trigonal CaInVF6 in P312 by BLYP (remark: doubtful: it includes the strain energy of another functional's geometry) => ΔH_f -3.10 eV/atom
cubic BaSrMg4 in F-43m by DFT-PBEsol => ΔH_f -0.10 eV/atom
orthorhombic Y4SbS3 in Cmmm by DFT (r2SCAN) => ΔH_f -2.03 eV/atom
hexagonal Ti2AgNiAl2 in P-6m2 by DFT (r2SCAN) => ΔH_f -0.30 eV/atom
tetragonal NbSiSb in P4/nmm by SCAN (remark: doubtful: it includes the strain energy of another functional's geometry) => ΔH_f -0.45 eV/atom
tetragonal Mg2TiCu in I4/mmm by DFT-PBEsol => ΔH_f 0.04 eV/atom
orthorhombic silicon monotelluride in Cmc21 by DFT (LDA) (remark: doubtful: it includes the strain energy of another functional's geometry) => ΔH_f 0.04 eV/atom
Ba2AuO2Br in R-3m by BLYP => ΔH_f -2.20 eV/atom
tetragonal Ba2CaRuO6 in I4/m by hybrid DFT (HSE06) (remark: not the ground state) => ΔH_f -2.18 eV/atom
La3ScS in Pm-3m by r2SCAN-L => ΔH_f -0.73 eV/atom
monoclinic RbKSb2S4 in C2 by hybrid DFT (HSE06) => ΔH_f -0.80 eV/atom
rhombohedral Ba3Sc4O9 in R-3 by r2SCAN+D3(BJ)-ATM (remark: doubtful: it includes the strain energy of another functional's geometry) => ΔH_f -3.58 eV/atom